Simulation summary

At the r²SCAN level, ScTiSe3 in C2/m shows a magnitude of e²qQ/h at the Ti site of 19.9 MHz and a highest NQR transition frequency for Ti of 4.11 MHz.

At the r²SCAN level, Ir₄Sr₂Ge₃As in P4̄m2, No. 115 shows a magnitude of e²qQ/h at the As site of 57.4 MHz and a highest NQR transition frequency for As of 28.7 MHz.

At the r²SCAN level, Al₅CuZr₂ in Pbam, No. 55 shows a magnitude of e²qQ/h at the Cu site of 17.6 MHz and a highest NQR transition frequency for Cu of 8.81 MHz.

According to r2SCAN+rVV10, LiKCsCl₃ in Cmcm, No. 63 has a magnitude of e²qQ/h at the K site of 1.76 MHz, a highest NQR transition frequency for K of 0.939 MHz, a V_zz(Li) of -0.091 ×10²¹ V/m², a Li-site field-gradient asymmetry parameter of 0.15, a magnitude of e²qQ/h at the Li site of 0.088 MHz and a highest NQR transition frequency for Li of 0.044 MHz.

At the r²SCAN level, Ga₃Ir₄NiLa₂ in P4̄m2, No. 115 shows a magnitude of e²qQ/h at the Ni site of 16.0 MHz and a highest NQR transition frequency for Ni of 7.99 MHz.

At the r²SCAN level, IrNi₂Nb in Cmcm, No. 63 shows a magnitude of e²qQ/h at the Ni site of 5.24 MHz and a highest NQR transition frequency for Ni of 3.01 MHz.

According to r2SCAN+rVV10, TiHSeCl in R3m, No. 160 has a magnitude of e²qQ/h at the Cl site of 4.95 MHz and a highest NQR transition frequency for Cl of 2.48 MHz.

At the r²SCAN level, Co₄HfB₄ in P4₂/n, No. 86 shows a magnitude of e²qQ/h at the Co site of 25.8 MHz, a highest NQR transition frequency for Co of 5.40 MHz, a V_zz(B) of -0.81 ×10²¹ V/m², a B-site field-gradient asymmetry parameter of 0.81, a magnitude of e²qQ/h at the B site of 0.798 MHz and a highest NQR transition frequency for B of 0.441 MHz.